| Formula | Symmetry | System | Method | Remark | Result | experiment |
|---|---|---|---|---|---|---|
| wurtzite GaN | P63mc | - | HSE06 hybrid DFT | - | calculated direct band gap 3.425 eV | band gap = 3.4 eV (hexagonal) |
| WMoS2Se2 | Pm | +3% biaxial strain in the (001) plane | MACE-MPA-0+D3(BJ) (machine-learned potential) | - | average volume per atom 20 Å³ per atom | - |
| Ti2NbTa2C5 | R3m, #160 | under uniaxial strain of -3% in the [0001] direction | MACE-MPA-0 (machine-learned potential) | - | strain-induced change in total energy 14.28 meV/atom; longitudinal stress in uniaxial tension (+) or compression (−) -14.01 GPa | - |
| Nb2VN3 | P-6m2, #187 | under 4 GPa pressure | DFT-LDA | - | lattice parameter a 2.847 Å; c-axis length 8.266 Å; D_calc 7.979 g/cc; average nearest-neighbor distance 2.128 Å | - |
| ZrPbS | P4/nmm | at 1 GPa | optB88-vdW | doubtful | N(E_F) 0.367 states/eV per atom | - |
| PbZrO2Se | P4/mmm, #123 | - | DFT (PBE) | - | calculated VBM–CBM gap 1.0 eV | - |
| Fe6GeSi | P4/mmm | - | DFT-LDA | doubtful: it includes the strain energy of another functional's geometry | formation energy per atom -0.2 eV/atom | - |
| Mg4STe3 | P-4m2, #115 | - | DFT (PBE) | - | lattice parameter a 4.479 Å; c-axis length 12.43 Å; D_calc 3.412 g/cc; average nearest-neighbor distance 2.698 Å; minimum distance from S to its nearest neighbors 2.537 Å; maximum distance from S to its first-shell neighbors 2.537 Å | - |
| NaAlNb2O6 | P4/mmm, #123 | under 10 GPa pressure | DFT (PBE) | - | average volume per atom 12 Å³ per atom | - |
| PtTe2 | P-3m1 | - | r2SCAN+rVV10 | doubtful | mean Fermi speed 5.588 10⁵ m/s | - |
| Ag2Se | Cmcm | started as Pnma | SevenNet-0 (machine-learned potential) | - | bulk modulus 23 GPa | - |
| Nb3W3C5 | Cm, #8 | -1.6% equibiaxial strain in (001) | SevenNet-l3i5 (machine-learned potential) | - | average volume per atom 12 Å³ per atom | - |